Q: What does r2SCAN+rVV10 give for a shorted capacitor of polar (Pca21) Hf0.5Zr0.5O2 (001) between ZrN(001) electrodes (8 cation planes thick, ordered alloy, rock-salt ZrN strained to fit the film, abrupt single-domain model, polarization counted from cubic fluorite, polarized from bottom to top, with one O moved from the film's outermost layer into the electrode at the bottom interface, one per 53 Å², neutral cell) (remark: this method missed its lab check; the defect may be spread over several sites; includes a slide or shear of the stack; includes the electrode's rearranging)?
A: The film-to-electrode O transfer energy ΔE is 3.42 eV.

Task: estimate the spin-polarized r2SCAN+rVV10 on geometries relaxed without spin result for a ferroelectric Pca2_1 HfO<sub>2</sub>(001) film sandwiched between O-terminated IrO<sub>2</sub>(100) electrodes under short-circuit conditions (8 cation planes thick, rutile IrO2 strained to fit the film, abrupt single-domain model, polarization counted from cubic fluorite, polarized from bottom to top, with one O moved from the film's outermost layer into the electrode at the bottom interface, one per 79 Å², neutral cell) (remark: the same calculation in r2SCAN+rVV10 missed its lab check; the electrode is strained by up to 5.1%; includes a slide or shear of the stack; the film became distorted at an interface).
Answer: film-to-electrode O transfer energy ΔE 4.49 eV

Q: What does PBEsol with a finer k-mesh on r2SCAN+rVV10 geometries give for the Ag/o-Hf<sub>0.5</sub>Zr<sub>0.5</sub>O<sub>2</sub>/Ag stack in short circuit ((001)-oriented Pca2_1 film, (111)-oriented metal) (8 cation planes thick, ordered alloy, fcc Ag strained to fit the film, abrupt single-domain model, polarization counted from cubic fluorite, polarized from bottom to top, with one O moved from the film's outermost layer into the electrode at the bottom interface, one per 79 Å², neutral cell) (remark: the same calculation in r2SCAN+rVV10 missed its lab check)?
A: The film-to-electrode O transfer energy ΔE is 2.99 eV.

Task: estimate the r2SCAN+rVV10 result for the Nb/o-Hf<sub>0.5</sub>Zr<sub>0.5</sub>O<sub>2</sub>/Nb stack in short circuit ((001)-oriented Pca2_1 film, (110)-oriented metal) (8 cation planes thick, ordered alloy, bcc Nb strained to fit the film, abrupt single-domain model, polarization counted from cubic fluorite, polarized from bottom to top, with one O moved from the film's outermost layer into the electrode at the top interface, one per 79 Å², neutral cell) (remark: this method missed its lab check).
Answer: film-to-electrode O transfer energy ΔE 0.79 eV